{"compound": "m-hafnium oxide", "system": "S substitutional on O, on the O site with 3 Hf neighbours at a mean 2.08 Å, net spin 0 μB at charge +8 and 1 μB at charge +7", "method": "HSE06", "remark": "it has rearranged away from the named sites; the same atoms are lower as another defect; one charge is never the lowest (negative U); an unsure charge correction; the host also self-traps holes; such energies were too low in their lab check", "E_abs for hole photoemission to the valence band from q = +8 (vertical) [eV]": 4.02}
{"compound": "(001)-oriented polar orthorhombic ZrO2 (space group Pca2_1) between short-circuited (111)-oriented rhodium electrodes", "system": "8 cation planes thick, fcc Rh strained to fit the film, abrupt single-domain model, polarization counted from cubic fluorite", "method": "PBEsol on r²SCAN+rVV10 geometries", "remark": "the same calculation in HSE06 missed its lab check", "n-type SBH (polarization away from the interface) [eV]": 1.76, "electron barrier Φe at the interface with positive bound polarization charge [eV]": 2.10, "hole SBH at the interface on the tail side of the polarization vector [eV]": 2.09, "hole SBH at the interface on the head side of the polarization vector [eV]": 1.74}
{"compound": "Cd(H2O)7²⁺ + F⁻ = CdF(H2O)5⁺ + 2 H2O (aqueous)", "method": "PBE0-D3(BJ)/SMD//B3LYP-D4 with no outer waters", "remark": "the same calculation in ωB97M-V/SMD missed its lab check; the method's mean absolute error on like measurements is 8.8 log units", "decadic logarithm of the complexation constant at 25 °C": 13.7}
{"compound": "free pair of neutral lithium and vanadium atoms", "system": "lowest electronic state found, relative to the separate atoms", "method": "scalar-relativistic MP2", "remark": "not checked against measurements", "interatomic potential at 0.7 Å [eV]": 69.18, "interatomic potential at 0.8 Å [eV]": 43.39, "interatomic potential at 0.9 Å [eV]": 27.13, "interatomic potential at 1 Å [eV]": 17.19, "interatomic potential at 1.1 Å [eV]": 11.29, "interatomic potential at 1.2 Å [eV]": 7.836}
{"compound": "Si(100) 2×1 with both atoms of every dimer bearing one H", "system": "etch step (*Si)2(*SiH)Si(OH) + H2O(g) + H2O(g) → (*Si)2Si(OH)2 + *SiH2 + H2O(g) (H2O breaking the Si-Si dimer bond, with a second H2O as the proton's relay), 1.18 nm² cell", "method": "HSE06-D3(BJ)//r²SCAN+rVV10", "remark": "not checked against measurements", "combined adsorption energy of the two reactant molecules before reaction (negative = exothermic) [eV]": -0.84, "ΔE_rxn (separated reactants → separated products) [eV]": -0.95, "energy of the adsorbed products relative to the separated reactants, before desorption [eV]": -1.20, "energy to desorb the gaseous product [eV]": 0.25}
{"compound": "SiC (silicon carbide)", "space_group": "#186", "system": "Si-site Sn impurity at the basal 90° Shockley partial dislocation with C core, 4H polytype, Burgers vector 1/3⟨1-100⟩, line along ⟨11-20⟩, glide plane (0001), core structure: glide set, with the double-period reconstruction, one defect per 12.3 Å of line", "method": "r²SCAN", "remark": "this method missed its lab check in Si", "binding energy to the dislocation (positive = attractive) at a Fermi level 0.48 eV above the VBM [eV]": 0.98, "binding energy to the dislocation (positive = attractive) at a Fermi level 2.4 eV above the VBM [eV]": 0.98}
{"compound": "Mo (molybdenum)", "space_group": "#229", "system": "in tension along [210], other stresses relaxed", "method": "r²SCAN", "d_min(Mo–Mo) at peak stress (neighbor pairs of the unstrained lattice) [Å]": 2.65, "largest separation of initially neighboring molybdenum atoms at the highest stress reached [Å]": 3.45}
{"compound": "low quartz (silica)", "system": "vanadium substitutional on Si, charge 0, spin 1/2, about C2 symmetry, nucleus: O with 2 Si at 1.61 Å, 3.59 Å from the atom with the most spin, mean of 2 alike", "method": "HSE06", "smallest-magnitude principal value of the ¹⁷O hyperfine tensor [MHz]": -0.62, "principal component of A(¹⁷O) with the second-largest magnitude [MHz]": -0.70, "¹⁷O HFC principal value Aii (greatest in magnitude) [MHz]": -1.54, "core-polarization contribution to the ¹⁷O isotropic hyperfine coupling constant [MHz]": 0.07}
{"compound": "H2O on O-capped TiN(111), one full O layer on the next layer's N sites", "system": "coverage 1.08 per nm², intact", "method": "r²SCAN+rVV10", "remark": "an idealized termination", "slab deformation energy [eV]": 0.51, "deformation energy of the adsorbate [eV]": 0.01, "E_int between the deformed adsorbate and surface [eV]": -0.80, "Ec^nl contribution to E_ads [eV]": -0.11, "zero-point vibrational energy difference upon adsorption [eV]": 0.10, "harmonic wavenumber of the highest-frequency adsorbate mode [cm^-1]": 3837}
{"compound": "gaseous SnH3(OSiMe3)⁺", "system": "doublet, cation of: trihydrido(trimethylsiloxo)tin", "method": "ωB97X-D3(BJ)", "Hirshfeld charge on Sn [e]": 0.61, "Hirshfeld partial charge of each terminal H ligand at the Sn center [e]": -0.05, "Hirshfeld charge on the trimethylsiloxo ligand [e]": 0.54, "Sn Hirshfeld spin population": 0.00, "Hirshfeld atomic spin population of each lone hydrogen atom on the central tin": 0, "Hirshfeld spin population on the trimethylsiloxo ligand": 0.99}
{"compound": "dissociative electron ionisation of an isolated CFI3 molecule giving neutral CI3, F⁺ and 2 outgoing electrons", "method": "r²SCAN-D4//ωB97X-D3(BJ)", "thermodynamic threshold (T = 0 K) [eV]": 21.64}
{"compound": "Chevrel phase InMo6S8", "system": "r2SCAN structure", "method": "r²SCAN with spin–orbit coupling", "(ρ₀λ)_a, constant mean free path [×10⁻¹⁶ Ω m²]": 51.2, "resistivity–mean free path product for transport along c, constant-λ approximation [×10⁻¹⁶ Ω m²]": 27.7, "product of bulk resistivity and electron mean free path ρ0λ (constant λ, conductivity averaged over directions) [×10⁻¹⁶ Ω m²]": 39.9}
{"compound": "reaction Pt(CH3)2(Cp)* → Pt(CH3)2* + (Cp)* on Si-terminated PtSi(011) (axes b < a < c)", "method": "harmonic transition-state theory on RPBE//rev-vdW-DF2", "remark": "a pose with a barely broken bond is lower; the barrier may be far too high, as the path may not begin at the reactant's lowest pose", "log₁₀(k_−1/s⁻¹), reverse step, per site with θ = 1 for each reacting adsorbate, T = 300 °C": 2.8}
{"compound": "adsorbed 1,3-C6H8 (cyclohexadiene) on Ru(10-11)", "system": "chd: 1,3-cyclohexadiene", "method": "rev-vdW-DF2", "remark": "this method missed its lab check; some starts fell apart, so it may be short-lived", "adsorption energy, with more negative values meaning stronger binding [eV]": -2.73, "formation energy with CH4(g) and H2(g) as reference states [eV]": 3.82}
{"compound": "gaseous Ru(CO)3(PF3)", "system": "name: tricarbonyl(trifluorophosphine)ruthenium", "method": "ωB97M-V//ωB97X-D3(BJ)", "energy change of the cation on relaxation from the neutral geometry [eV]": -1.05, "E(anion//anion) − E(anion//neutral) [eV]": -0.43}
{"compound": "wurtzite zinc oxide", "space_group": "#186", "system": "Cu interstitial", "method": "r²SCAN with HSE06 band edges + a hydrogenic model with r²SCAN's band mass", "remark": "a lower state may be missing; less sure for a partly filled d or f shell; the host's gap may be too narrow", "ε(0/+) − Ev [eV]": 2.51, "Ec − ε(0/+) [eV]": 0.03}
{"compound": "the gas-phase dissociation PbF2 → PbF + F", "method": "ωB97M-V//ωB97X-D3(BJ)", "remark": "not checked against measurements", "D_0 [eV]": 4.41}
{"compound": "InP (space group F-43m) doped with 3.1×10²⁰ cm⁻³ S occupying 1.56% of the P sublattice", "system": "periodic array of neutral dopants, at the undoped r2SCAN+rVV10 lattice, site symmetry -43m", "method": "r²SCAN", "remark": "not checked against measurements", "mean bond distance between the sulfur atom and its first neighbours [Å]": 2.633, "off-site displacement of the sulfur atom [Å]": 0.00, "mean nearest-neighbour distance at the substitution site in the pristine host [Å]": 2.549}
{"compound": "the gas-phase reaction Rh(thd)(CO)2 → Rh(thd)(CO) + CO", "system": "thd: 2,2,6,6-tetramethyl-3,5-heptanedionato", "method": "a collision-limit estimate on ωB97M-V//PBE0-D3(BJ)", "remark": "not checked against measurements", "log10(k∞,max/s⁻¹) at 200 °C": -3.5, "log10(k∞,max/s⁻¹) at 300 °C": 0.3, "log10(k∞,max/s⁻¹) at 400 °C": 3.0}
{"compound": "zincblende indium phosphide", "space_group": "#216", "system": "N–vacancy complex (N_P–V_In), in its lowest form at each charge", "method": "r²SCAN", "ε(3-/2-) − Ev [eV]": 0.66, "pressure coefficient of the (-2/-3) transition level relative to the valence band maximum [meV/GPa]": -18, "pressure coefficient of the (-2/-3) transition level relative to the conduction band, as depth below the CBM [meV/GPa]": 103}
{"compound": "sixth transition state in the aqueous cleavage of the Si-N bond of Si(NH2)2-NH in the ring Si(NH2)2NH(SiH2NH)2 (a cluster model of silicon nitride) by acid hydrolysis with H3O⁺", "system": "3 further explicit waters, etchant at 1 mol/L, associative path; at this point: Si-N breaks", "method": "ωB97M-V/SMD//B3LYP-D4", "Wiberg bond order between the central Si and the leaving N": 0.20, "IAO charge on the central Si atom [e]": 1.76, "charge of the departing N atom in the intrinsic atomic orbital basis [e]": -0.98}
{"compound": "rhombohedral bismuth telluride", "space_group": "#166", "system": "Cr interstitial", "method": "r²SCAN+rVV10", "nearest-neighbour Cr–Te distance, charge state +3 [Å]": 2.81, "nearest-neighbour Cr–Te distance, charge state +2 [Å]": 2.83, "nearest-neighbour Cr–Te distance, charge state +1 [Å]": 2.88}
{"compound": "aqueous-phase process SiF4 + H3PO4 → HF + SiF3(OP(O)(OH)2)", "system": "undissociated molecules at 1 mol/L in pure water, no explicit solvent", "method": "ωB97M-V/C-PCM//B3LYP-D4", "remark": "checked against only a few measurements", "reaction free energy at 25 °C [kJ mol⁻¹]": 34.5}
{"compound": "AlN (wurtzite), Ca content 8.33% and Si content 8.33% of cation sites", "system": "(0001) film at -2% biaxial strain, one quasi-random Al40Ca4Si4N48 cell", "method": "LDA", "remark": "not checked against measurements", "c-axis longitudinal acoustic velocity with piezoelectric stiffening [km/s]": 10.72}